Simulation summary

| Crystal | Space group | Case | Method | Remark | Result |
|---|---|---|---|---|---|
| amorphous oxide of In and Ga in the atomic ratio 1:2 | - | O atom (bonded to 2 In and 1 Ga; 2.17 Å from the defect) at interstitial H (charge +1; as a hydroxyl; nearest metals Ga at 2.4 Å, Ga at 2.5 Å, In at 3.0 Å, Ga at 3.2 Å and Ga at 3.3 Å) | r2SCAN meta-GGA | such values missed their lab check; a learned potential made the glass; includes a lasting rearrangement of the glass | quadrupole coupling C_Q of ¹⁷O 4.03 MHz; field-gradient asymmetry η 0.38 |
| c-Si | - | Pt<sub>Si</sub>-Sb<sub>Si</sub>, net spin 0 μB at charge +1 and 1 μB at charge 0 | DD-r2SCAN | such values missed their lab check | relaxation energy (charge +1, from the geometry of charge 0) 0.13 eV; Huang Rhys factor (charge +1, from the geometry of charge 0) 7.8; effective phonon energy (charge +1, along the +1/0 configuration coordinate) 17 meV; relaxation energy (charge 0, from the geometry of charge +1) 0.13 eV; Huang Rhys factor (charge 0, from the geometry of charge +1) 7.7; effective phonon energy (charge 0, along the +1/0 configuration coordinate) 17 meV |
| a free-standing (-111) film of 6 cation layers cut from monoclinic (P21/c) ZrO2 | - | bare, doped with 1 Ca for Zr and 1 O vacancy per 44 Å² cell, dopants in the outermost cation layer | r2SCAN+rVV10 | not checked against measurements | solution energy (taking up rock-salt CaO and giving off monoclinic ZrO2) -0.557 eV per Ca; change on doping in the vacuum-level step (face near the dopants minus far face) -0.83 eV |
| gas-phase dissociation BMe2(tBu) → BMe2 + tBu | - | - | PBE0-D3(BJ)//ωB97X-D3(BJ) | not checked against measurements | bond dissociation energy at 0 K 3.73 eV |
| bare rutile GeO2(110) | - | etch step ClF3(g) → ClF2 (on 1 O) + F (on 1 Ge) (ClF3 breaking its Cl-F bond), 1.07 nm² cell | r2SCAN+rVV10 | sensitive to the slab's thickness | highest occupied level of the slab (before the step, relative to vacuum) -8.29 eV; lowest unoccupied level of the slab (before the step, relative to vacuum) -6.03 eV; change in the cell's outward dipole (with the products adsorbed, from the surface before the step) 0.05 e Å |
| amorphous oxide of In and Zn in the atomic ratio 2:1 | - | O atom (bonded to 4 Zn; 2.40 Å from the defect) at interstitial H (charge +1; as a hydroxyl; nearest metals Zn at 2.4 Å, In at 2.5 Å, Zn at 2.5 Å, In at 2.9 Å and Zn at 3.1 Å) | LAK on r2SCAN geometries | such values missed their lab check; a learned potential made the glass | quadrupole coupling C_Q of ¹⁷O 2.47 MHz |
| TiC | Fm-3m | vacancy-mediated Bi diffusion, on Ti's site, paired with a vacancy of Ti | optB86b-vdW on r2SCAN geometries | not checked against measurements | solute-vacancy binding energy (positive if they attract) 3.32 eV |
| α-quartz SiO<sub>2</sub> | - | Hf<sub>Si</sub>-Cu<sub>i</sub>, charge +2, spin 1/2, about C1 symmetry | DD-PBE0 on HSE06 geometries | - | net spin on all the Cu atoms 0.85 electrons; net spin on all the Hf atoms 0.00 electrons; net spin on all the O atoms 0.15 electrons; net spin on all the Si atoms 0.00 electrons |
| amorphous oxide of In and Ga in the atomic ratio 1:5 | - | O atom (bonded to 3 Ga; 3.12 Å from the defect) at an O vacancy holding one H (charge +1; as H on metal; the missing O was bonded to 3 Ga; nearest metals Ga at 1.5 Å, Ga at 1.9 Å, Ga at 3.4 Å, Ga at 3.6 Å and Ga at 3.6 Å) | HSE06 on r2SCAN geometries | such values missed their lab check; a learned potential made the glass; includes a lasting rearrangement of the glass | quadrupole coupling C_Q of ¹⁷O 7.33 MHz |
| Si<sub>2</sub>H<sub>6</sub>* → 2 SiH<sub>3</sub>* step on Mo(110) bearing an adlayer of 1.7 (CH<sub>3</sub>)<sub>3</sub>CN/nm² | - | 1.75 nm² cell | harmonic transition-state theory on RPBE//rev-vdW-DF2 | an adsorbed state may be short-lived; the path may rise further; only an estimate, as no saddle converged; further bonds break past the saddle | log10 of the backward rate constant in s⁻¹ (300 °C, per site at unit coverages) -28.0 |
| amorphous form of Ga<sub>2</sub>O<sub>3</sub> | - | O atom (bonded to 3 Ga; 3.64 Å from the defect) at interstitial H (charge -1; as a hydroxyl; nearest metals Ga at 2.3 Å, Ga at 2.5 Å, Ga at 2.7 Å, Ga at 2.8 Å and Ga at 3.0 Å) | LAK on r2SCAN geometries | such values missed their lab check; a learned potential made the glass; metals trap two of the electrons; includes a lasting rearrangement of the glass | quadrupole coupling C_Q of ¹⁷O 5.72 MHz |
| single Mg atom adsorbed on Cu(110) | - | - | transition-state theory on r2SCAN+rVV10 | this method missed its lab check on barriers | rate per path of hopping in the second easiest direction (25 °C) 0.019 s⁻¹; rate per path of hopping in the second easiest direction (100 °C) 16 s⁻¹; rate per path of hopping in the second easiest direction (250 °C) 34000 s⁻¹; rate per path of hopping in the second easiest direction (400 °C) 2.4e+06 s⁻¹ |
| Si<sub>0.5</sub>Ge<sub>0.5</sub>(100)-2×1 with one H saturating the dangling bond of each dimer atom | - | etch step (*Si)SiH3 → *SiH + SiH2(g) (SiH2 leaving; once the site has reacted with 2 H2), at the Si that starts bonded to H at 1.48, H at 1.49, H at 1.49 and Si at 2.35 Å, whose 1.48 Å bond breaks, whose 2.35 Å bond breaks, 1.22 nm² cell | HSE06-D3(BJ)//r2SCAN+rVV10 with a CCSD(T) cluster correction | r2SCAN+rVV10 missed its lab check on barriers; a lower path may exist; may include the relief of strain in an etched pit; no saddle was found; one random arrangement of the alloy | activation barrier 2.66 eV |
| otherwise clean GaN(10-10), strained by −1.5% in its plane | - | reaction H* + H* → H2(g) (recombinative desorption) at two bonded surface atoms (Ga-H and N-H), 1.28 nm² cell | transition-state theory on rev-vdW-DF2//r2SCAN+rVV10 | r2SCAN+rVV10 missed its lab check on barriers | log10 of the rate constant of crossing the barrier in s⁻¹ (700 °C) 1.4; log10 of the rate constant of crossing the barrier in s⁻¹ (900 °C) 3.5; log10 of the rate constant of crossing the barrier in s⁻¹ (1100 °C) 4.9 |
| Zr diffusion along the Σ11 (113)[1-10] symmetric tilt grain boundary in fcc Al | - | - | DFT (PBEsol) | the same calculation in r2SCAN missed its lab check | segregation energy from its most stable site in bulk Al (negative if bound) -0.34 eV |
| amorphous indium gallium zinc oxide with an atomic ratio of In:Ga:Zn = 2:1:2 | - | O atom (bonded to 2 In, 1 Ga and 1 Zn; 3.73 Å from the defect) at interstitial H (charge -1; as a hydroxyl; nearest metals Zn at 2.6 Å, Zn at 2.7 Å, In at 2.7 Å, Ga at 3.0 Å and Zn at 3.2 Å) | LAK on r2SCAN geometries | such values missed their lab check; a learned potential made the glass; it may ionize in a larger cell; metals trap two of the electrons, and in HSE06 such forms are almost never as stable as charge +1; includes a lasting rearrangement of the glass | quadrupole coupling C_Q of ¹⁷O -1.77 MHz |
| beta-Si<sub>3</sub>N<sub>4</sub> | P6<sub>3</sub>/m | B<sub>Si</sub>-Mg<sub>Si</sub>, charge -2, spin 1/2, about Cs symmetry, nucleus: N with 3 Si at 1.72 to 1.76 Å, 2.87 Å from the atom with the most spin, mean of 2 alike | r2SCAN on HSE06 geometries | in a test radical the isotropic part was over 25% off the all-electron value | isotropic ¹⁴N hyperfine coupling a 4.79 MHz; axial ¹⁴N hyperfine coupling b (A∥ = a + 2b) 3.25 MHz |
| O-deficient site (V_O) with added N close to the a-HfO<sub>2</sub>/a-InGa<sub>3</sub>Zn<sub>2</sub>O<sub>8</sub> interface | - | 2.0 Å into the amorphous HfO2 from interface 1 | r2SCAN meta-GGA | one site in one model; shallow levels aren't counted; the defect moves or rebonds away from this site; includes a wider rearrangement of the stack; a more oxidized form may be more stable | stable charge with the Fermi level at the VBM of amorphous InGa3Zn2O8 5 e; stable charge with the Fermi level at the CBM of amorphous InGa3Zn2O8 4 e |
| 2H-MoTe2 (P63/mmc) with F on 2.08% of the Te sites (5.4×10²⁰ cm⁻³) | - | bulk layered crystal, periodic array of neutral dopants, at the undoped r2SCAN+rVV10 lattice, site symmetry m, no spin-orbit coupling | TASK on r2SCAN+rVV10 geometries | not checked against measurements; another form is close in energy, and other methods may prefer it; one dopant per cell can't show mixed charge states | number of free carriers per dopant in the host's bands 0.00 |
| rock-salt PbSe | - | Al<sub>Pb</sub>, with the pure elements as reservoirs | rev-vdW-DF2 with HSE06 band edges | not checked against measurements | formation energy with Fermi level in mid gap 0.03 eV; most stable charge with Fermi level in mid gap 1 e |
| the aqueous oxidation of the Si-Si bond of SiH(SiH3)(OH)-SiH3 (a cluster model of silicon) by ClO⁻ | - | 3 further explicit waters, etchant at 1 mol/L, one-step oxidation | LC-ωPBE-D3(BJ)/SMD//B3LYP-D4 | this method missed its lab check; only the oxidant's O transfer was searched, and its Cl transfer may be much faster | Gibbs energy barrier at 25 °C (largest rise from the reactants or any minimum reached first) 45.3 kJ/mol; log10 of the Eyring rate per bond in s⁻¹ (25 °C, 1 mol/L of etchant) 4.9 |
| TiO<sub>2</sub>(001) (anatase, hydroxylated, terminal OH at 4.7 nm⁻²) | - | Si atom (in Cl3Si; bonded to 3 Cl, and to O of the surface) of the adsorbed product of the step O-H* + SiCl4 → O-SiCl3* + HCl, coverage 0.78 per nm² | r2SCAN on r2SCAN+rVV10 geometries | the real surface's full reconstruction is left out; the product may have lower forms | Bader charge of Si (ground state) 2.99 e; Bader charge of Si (with the core hole, counting its charge) 2.66 e; adsorbate's gain of Bader electrons with the core hole (which overstates the charge transfer) 0.26 |
| 2H-MoS2 | P63/mmc | vacancy of S, net spin 0 μB at charge 0 and 1 μB at charge -1 | DD-r2SCAN + one-dimensional multiphonon theory with HSE06 coupling | may be a broken-symmetry spin state; from an extrapolated curve; other routes probably dominate; such values missed their lab check badly, and real capture can be far faster | direct multiphonon capture cross-section at 300 K (electron capture at charge 0) 1.3e-23 cm² |
| NiSi<sub>2</sub> | Fm-3m | interstitial F (F<sub>i</sub>) diffusion | r2SCAN+rVV10 on rescaled r2SCAN geometries | not checked against measurements | migration barrier for diffusion in three dimensions (without zero-point energy) 1.01 eV; migration barrier for diffusion in three dimensions (with zero-point energy from r2SCAN) 1.01 eV |
| a free-standing (0001) film of 7 cation layers cut from α (corundum, R-3c) Al2O3 | - | indexed on a 4.8 × 4.8 × 13.0 Å cell, 2×2 cell, bare, doped with 2 N for O and 1 O vacancy per 78 Å² cell, dopants in the second cation layer | r2SCAN on r2SCAN+rVV10 geometries | not checked against measurements; includes a move of the O vacancy to the surface | solution energy (taking up NH3 and giving off H2O) 3.794 eV per N; change on doping in the vacuum-level step (face near the dopants minus far face) 0.91 eV |
| Ge diffusion in the fcc Ir matrix, away from grain boundaries | - | - | r2SCAN meta-GGA | this method missed its lab check | migration barrier of the pair of substitutional Ge and a vacancy on Ir sites 2.17 eV |
| monoclinic ZrO<sub>2</sub> | - | Ni<sub>Zr</sub>, charge -2, spin 1, about C1 symmetry, nucleus: Ni with 5 O at 1.98 to 2.27 Å, part of the defect and with the most spin | DD-PBE0 on HSE06 geometries | transition-metal guests' couplings missed their lab check; much of the isotropic part may be the PAW potential's error; the orbital term is left out, and may be large | isotropic ⁶¹Ni hyperfine coupling a 70.5 MHz |
| MoOCl(ads) on Mo<sub>3</sub>Si(110) with Si termination and a precoverage of 14.8 Si/nm² | - | 1.35 nm² cell | optB88-vdW//rev-vdW-DF2 | the same calculation in rev-vdW-DF2 missed its lab check on clean surfaces; an adsorbed state may be short-lived; the layer has a lower arrangement that the search missed | adsorption energy (negative if bound) -5.04 eV; change in adsorption energy from the clean surface (positive if weaker) 0.05 eV |
| surface reaction CO(ad) → C(ad) + O(ad) on Rh(211) with coadsorbed carbon at 5.6 atoms/nm² | - | 1.07 nm² cell | RPBE//rev-vdW-DF2 | not checked against measurements; the surface itself rearranges; the layer has a lower arrangement that the search missed | reaction energy (each species adsorbed separately) 1.69 eV |
| protonolysis reaction SiCl(NH<sub>2</sub>)<sub>3</sub>(g) + NH<sub>3</sub>(g) → Si(NH<sub>2</sub>)<sub>4</sub>(g) + HCl(g) | - | - | r2SCAN-D4//ωB97X-D3(BJ) | the same calculation in ωB97M-V missed its lab check on activation energies | transition-state enthalpy at 298 K (relative to the separated reactants, singlet path, step 1 of 2) 22.4 kJ/mol |
| reaction Mo((CH3)3CN)2* → Mo((CH3)3CN)* + (CH3)3CN* on Mo/Si-terminated tetragonal MoSi2(110) | - | - | rev-vdW-DF2 | - | Mo-N distance in the transition state (breaking bond) 2.89 Å; magnitude of the transition state's imaginary frequency (rigid slab) 239 cm-1; net Bader charge on the adsorbate in the transition state -1.52 e; zero-point correction to the forward barrier -0.06 eV |
| tetragonal (P42/nmc) Hf0.25Zr0.75O2 with Y on 6.25% of the cation sites and compensating vacancies on 1.56% of the O sites | - | stress-free, one quasi-random Zr23Hf7Y2O63 cell | r2SCAN meta-GGA | not checked against measurements | mean optical permittivity 4.93 |